DFT results

NbN on nitride planes Al·Al·Al·Al·Al·Al·Al on GaN at −2.4% strain, In in channel plane 4; DFT (PBEsol) (remark: planes in order from the GaN); ns: 18.3 10¹²/cm²; averaged barrier height φ_avg: 1.78 eV; buckling of the flattest nitride plane: 0.60 Å; electron gas depth: 7.94 Å; subband spacing: 1.18 eV
Hf/(AlN)_6/GaN stack strained by −2.4% with In incorporated in plane no. 2 of the channel; LDA (remark: planes in order from the GaN); ns: 18.5 10¹²/cm²; averaged barrier height φ_avg: 1.79 eV; buckling of the flattest nitride plane: 0.58 Å; electron gas depth: 3.45 Å
TiN on nitride planes Al·Al·Al·Al·Ga·Ga on GaN at +0% strain, In in channel plane 2; LDA (remark: planes in order from the GaN); ns: 0.000 10¹²/cm²; averaged barrier height φ_avg: 1.95 eV; buckling of the flattest nitride plane: 0.56 Å
NbC/AlN (14 ML)/GaN at −2% strain with In in channel layer 7; PBE (remark: planes in order from the GaN); ns: 23.0 10¹²/cm²; averaged barrier height φ_avg: 1.98 eV; buckling of the flattest nitride plane: 0.60 Å; electron gas depth: 14.5 Å; subband spacing: 0.599 eV
Sc/(AlN)_14/GaN (ε = +0.5%, In in channel layer 3); DFT (PBEsol) (remark: planes in order from the GaN); ns: 52.0 10¹²/cm²; buckling of the flattest nitride plane: 0.54 Å; electron gas depth: 5.32 Å; subband spacing: 0.988 eV
TiC/(AlN)_13/GaN stack with ε = −2.2% and In at channel plane 2; LDA (remark: planes in order from the GaN); ns: 18.1 10¹²/cm²; averaged barrier height φ_avg: 2.47 eV; buckling of the flattest nitride plane: 0.58 Å; electron gas depth: 3.48 Å; subband spacing: 1.07 eV